Calculated properties

Within optB86b-vdW, beta-SnSe [Cmcm] is found to have a density of 6.18 g/cm³ and an energy above competing phases of -82 meV/atom. Measurements on SnSe (Pnma) find a density of 6.13 g/cm³. Within DFT (r2SCAN), Ba$_{24}$Sn$_7$OsO$_{40}$ (barium tin osmium oxide) [I$\bar{4}$] (no spin) is found to have a density of 5.99 g/cm³ and a cohesive energy of 5.19 eV/atom. Y$_4$Ir$_2$Pb$_5$ intermetallic [P2/m] was studied in DFT (r2SCAN), where its density equals 10.36 g/cm³, its energy above competing phases equals 2 meV/atom, its cohesive energy equals 4.71 eV/atom and its states at Fermi level equals 0.43 per eV per atom. Within DFT (r2SCAN), C$_2$H$_4$N$_4$ [Cc] is found to have a density of 1.36 g/cm³, an energy above competing phases of 258 meV/atom and a cohesive energy of 4.31 eV/atom. BaMn$_2$Sn$_2$ intermetallic [I4/mmm] was studied in DFT (r2SCAN), where its density equals 6.05 g/cm³, its energy above competing phases equals -19 meV/atom, its cohesive energy equals 3.44 eV/atom and its states at Fermi level equals 0.14 per eV per atom. Eu$_2$MgGa$_3$ intermetallic [Cm] was studied in hybrid DFT (HSE06), where its density equals 6.05 g/cm³ and its energy above competing phases equals 15 meV/atom. FePd$_{15}$Cu$_4$ intermetallic [P4/mmm] was studied in DFT (r2SCAN), where its density equals 11.15 g/cm³, its energy above competing phases equals 16 meV/atom, its cohesive energy equals 4.17 eV/atom and its states at Fermi level equals 0.97 per eV per atom. Hg$_8$Zn$_3$FeTe$_{12}$ (mercury zinc iron telluride) [P1] was studied in r²SCAN+rVV10, where its density equals 7.27 g/cm³, its energy above competing phases equals 20 meV/atom and its cohesive energy equals 2.14 eV/atom. Within r²SCAN+rVV10, NaGa$_2$PSe$_2$ [I$\bar{4}$m2] is found to have a density of 4.01 g/cm³, an energy above competing phases of 52 meV/atom and a cohesive energy of 3.48 eV/atom. V2WO6 [P42/mnm] was studied in r²SCAN+U, where its density equals 6.61 g/cm³ and its energy above competing phases equals -35 meV/atom. As measured, it has a density of 6560 kg/m³. Ti10Ga3As3 [P-62m] was studied in DFT (r2SCAN), where its density equals 5.92 g/cm³, its energy above competing phases equals 2 meV/atom, its cohesive energy equals 4.76 eV/atom and its states at Fermi level equals 0.55 per eV per atom. Within DFT (r2SCAN), V$_6$IrAl intermetallic [Pm$\bar{3}$] is found to have a density of 8.08 g/cm³, an energy above competing phases of 30 meV/atom, a cohesive energy of 5.21 eV/atom and a states at Fermi level of 0.86 per eV per atom.